DFT results

According to PBEsol ΔSCF on r2SCAN+rVV10 geometries, an O atom (in a molecule with no bond to the surface; bonded to C and Si; accepting an H bond from O; one of 3 alike) of intact adsorbed SiPh(OMe)3 on (101)-oriented α-cristobalite SiO2 with a single-silanol surface concentration of 4.9 × 10¹⁴ cm⁻² (coverage 0.61 per nm²) (remark: not checked against measurements) has a core-level O 1s binding-energy shift (relative to O bonded to C and Si in gaseous SiPh(OMe)3) of 0.73 eV.
According to LAK ΔSCF on r2SCAN geometries, an O atom (neighbours Zn at 1.94 Å (which has 4 O), Zn at 1.98 Å (4 O), Zn at 2.02 Å (5 O), Zn at 2.06 Å (4 O); 3.24 Å from the defect) at an O vacancy holding one H (charge -1; as H on metal; the missing O was bonded to 2 Ga and 1 Zn; nearest metals Ga at 1.9 Å, Zn at 2.5 Å, Ga at 2.9 Å, Ga at 3.1 Å and In at 3.6 Å) in am-InGaZnO4 (remark: not checked against measurements; a learned potential made the glass; metals trap two of the electrons, and in HSE06 such forms are almost never as stable as charge +1; includes a lasting rearrangement of the glass; without the cell's charged background, about 0.2 eV higher per unit of positive charge) has an O 1s chemical shift in binding energy, referenced to the average of all O sites in the defect-free film of -0.83 eV.
At the r2SCAN ΔSCF level, an O atom (neighbours In at 2.10 Å (which has 5 O), In at 2.19 Å (6 O), In at 2.27 Å (6 O), In at 2.33 Å (6 O)) in amorphous oxide with a metal composition of In:Ga:Zn = 4:1:1 (defect-free, quenched sample 2) (remark: not checked against measurements; a learned potential made the glass) shows an O 1s chemical shift in binding energy, referenced to the average of all O sites in the defect-free film of -0.10 eV.
At the LAK ΔSCF on r2SCAN geometries level, an O atom (of a hydroxyl; neighbours Zn at 2.03 Å (which has 4 O), In at 2.36 Å (6 O), In at 2.39 Å (6 O); H at 0.969 Å; 0.97 Å from the defect) at interstitial H (charge +1; as a hydroxyl; nearest metals Zn at 2.4 Å, In at 2.7 Å, Ga at 2.8 Å, In at 2.8 Å and Zn at 3.0 Å) in amorphous oxide with a metal composition of In:Ga:Zn = 5:1:3 (remark: a learned potential made the glass; without the cell's charged background, about 0.2 eV higher per unit of positive charge) shows an O 1s chemical shift in binding energy, referenced to the average of all O sites in the defect-free film of 1.85 eV.
According to PBEsol ΔSCF on r2SCAN geometries, an O atom (bonded to 3 Hf at 1.98 to 2.31 Å; 4.9 Å from the defect's centre; 4.4 Å into the amorphous HfO2 from the electrode's outer plane) at an O vacancy (4.2 Å into the amorphous HfO2 from the electrode's outer plane) in a stack of amorphous HfO2 capacitor with TiN(001) electrodes and 5.2 excess O atoms per nm² (remark: atoms' shifts narrowly missed their lab check; one small model of the interface; the stack has a lower, rebuilt form; includes a wider rearrangement of the stack; the shift's zero is unsure by a few tenths of an eV) has a shift in the oxygen 1s core-electron binding energy from its mean between 3 and 5.5 Å from the metal in defect-free amorphous HfO2 of 0.47 eV, an initial-state term of ΔEB(O 1s) relative to the mean EB at 3–5.5 Å from the metal in defect-free amorphous HfO2 of 0.50 eV and a screening part of the O 1s XPS chemical shift, measured from the mean line position 3–5.5 Å away from the metal in amorphous HfO2 with the defect absent of -0.03 eV.
According to HSE06 ΔSCF on r2SCAN geometries, an O atom (neighbours In at 2.00 Å (which has 5 O), In at 2.03 Å (5 O), In at 2.24 Å (6 O), In at 2.62 Å (6 O); 2.72 Å from the defect) at an O vacancy holding one H (charge +1; as H on metal; the missing O was bonded to 3 In; nearest metals In at 2.0 Å, In at 2.1 Å, In at 2.2 Å, In at 3.7 Å and In at 3.7 Å) in amorphous In-Ga mixed oxide with a molar In-to-Ga ratio of 3:1 (remark: not checked against measurements; a learned potential made the glass; without the cell's charged background, about 0.2 eV higher per unit of positive charge) has an O 1s chemical shift in binding energy, referenced to the average of all O sites in the defect-free film of -0.31 eV.
According to PBEsol ΔSCF on HSE06+D3(BJ) geometries, an O atom (bonded to 3 Al at 1.72 to 1.82 Å; 2.4 Å from the defect's centre; 2.6 Å into the amorphous Al2O3 from the interface) at an O dangling bond (backed by one Al) (charge -1; 1.3 Å into the amorphous Al2O3 from the interface) in a stack of amorphous Al2O3 film on a monolayer of MoS2 (remark: atoms' shifts narrowly missed their lab check; one small model of the interface) has an O 1s chemical shift from the average binding energy in the bulk-like region of the amorphous Al2O3 in the absence of the defect of -0.10 eV, an initial-state (IS) core-level shift ΔEIS of O 1s, with the mean binding energy inside the defect-free amorphous Al2O3 taken as zero of -0.14 eV and an O 1s CLS, screening part (ref. mean line inside defect-free a-Al2O3) of 0.04 eV.
At the r2SCAN ΔSCF on r2SCAN+rVV10 geometries level, a surface O atom (bonded to H and 2 La; accepting an H bond from O; level with the surface's top heavy atom) of hydroxylated hexagonal La2O3(0001), with 10.0 OH per nm² (remark: its lab check passed, but had no case like this; one of several forms of this termination; the surface is metastable, as it has a lower form; the substrate's O line converged slowly; a little less sure, as it converged slowly) shows an O 1s CLS relative to the substrate component of 2.09 eV and a final-state (screening) contribution to the O 1s binding energy shift from the substrate line of 1.37 eV.
According to HSE06 ΔSCF, an O atom (bonded to 2 Si at 1.61 to 1.69 Å with an angle of 134°; 3.5 Å from the defect's centre; 0.9 Å into the amorphous SiO2 from the Si/SiO2 interface at the channel's lower face) at a Si dangling bond (backed by three Si) (charge -1; 0.4 Å into the Si from the Si/SiO2 interface at the channel's lower face) in a stack of La-doped HfO2/SiO2 bilayer on the Si(001) substrate (remark: atoms' shifts narrowly missed their lab check; one small model of the interface) has a XPS binding-energy shift of O 1s from the same atom's defect-free value of -0.51 eV.
At the PBEsol ΔSCF on r2SCAN+rVV10 geometries level, an O atom (bonded to H and C, and to Zr of the surface; donating an H bond to O) of intact adsorbed MeOH on clean m-ZrO2(-111) (coverage 0.75 per nm²) (remark: not checked against measurements) shows an O 1s CLS (ref. O bonded to H and C in MeOH gas) of -1.34 eV.
According to r2SCAN ΔSCF, an O atom (neighbours Zn at 1.98 Å (which has 4 O), Zn at 2.03 Å (4 O), In at 2.15 Å (5 O), In at 2.28 Å (4 O); 2.82 Å from the defect) at an O vacancy (charge 0; the missing O was bonded to 2 In and 2 Zn; nearest metals In at 2.1 Å, Zn at 2.1 Å, Zn at 2.6 Å, In at 3.2 Å and In at 3.5 Å) in amorphous In-Ga-Zn oxide (In:Ga:Zn = 4:2:3) (remark: not checked against measurements; a learned potential made the glass; it may ionize in a larger cell; includes a lasting rearrangement of the glass) has an O 1s chemical shift in binding energy, referenced to the average of all O sites in the defect-free film of -0.16 eV.
According to PBEsol ΔSCF on r2SCAN geometries, Ti substituting for Mg (TiMg) in magnesium monoxide (MgO) [Fm-3m] (charge +2, atom: O with 1 Ti at 1.99 Å and 5 Mg at 2.15 to 2.27 Å, 2.0 Å from the defect) (remark: such values missed their lab check) has an O 1s core-level binding energy shift from the defect-free crystal of 1.31 eV.
According to r2SCAN ΔSCF on r2SCAN+rVV10 geometries, an O atom (in CH2O; bonded to C, and to 2 Hf of the surface) of reacted HCHO (turned into CH3O2 (with OH from the slab, on Hf)) on amorphous HfO2 with 6.7 OH groups/nm² (coverage 0.84 per nm²) (remark: not checked against measurements; one small patch, and a learned potential made the glass; other products may be lower) has an EB(O 1s) − EB(O 1s, O bonded to C in HCHO gas) of -3.71 eV, an initial-state part of BE(O 1s) − BE(1s of C-bonded O in HCHO gas) of -0.99 eV and an O 1s final-state shift (screening part only) vs. C-bonded O in HCHO(g) of -2.72 eV.
At the RPBE ΔSCF on r2SCAN+rVV10 geometries level, an O atom (in Cl3MoO; bonded to Mo) of the adsorbed product of the step MoOCl4 → MoOCl3* + Cl* on bare Mo(110) surface (coverage 0.89 per nm²) (remark: not checked against measurements; the product may have lower forms) shows a ΔBE(O 1s) vs. O bonded to Mo in MoOCl4(g) (adsorbate-free surface work function Φ added) of -4.90 eV.
At the PBEsol ΔSCF on r2SCAN+rVV10 geometries level, an O atom (bonded to H and C; donating an H bond to O) of intact adsorbed acetylacetone (enol) on bare (0001) face of beta-Si3N4 (coverage 0.67 per nm²) (remark: not checked against measurements; the surface is metastable, as it has a lower form; at best metastable, as a reacted form is lower; less sure, as electrons probably drifted into a level that the hole pulls down) shows a core-level O 1s binding-energy shift (relative to O bonded to H and C in gaseous Hacac) of 0.98 eV.
At the HSE06 ΔSCF on r2SCAN geometries level, an O atom (of a hydroxyl; neighbours In at 2.14 Å (which has 5 O), Zn at 2.46 Å (5 O), In at 2.48 Å (6 O), In at 2.52 Å (6 O); H at 1.012 Å; 1.01 Å from the defect) at interstitial H (charge -1; as a hydroxyl; nearest metals In at 2.6 Å, In at 2.7 Å, In at 2.8 Å, In at 2.9 Å and In at 2.9 Å) in amorphous In-Zn oxide (In:Zn = 5:1) (remark: a learned potential made the glass; it may ionize in a larger cell; metals trap two of the electrons, and in HSE06 such forms are almost never as stable as charge +1; includes a lasting rearrangement of the glass; without the cell's charged background, about 0.2 eV higher per unit of positive charge) shows an O 1s chemical shift in binding energy, referenced to the average of all O sites in the defect-free film of 1.40 eV.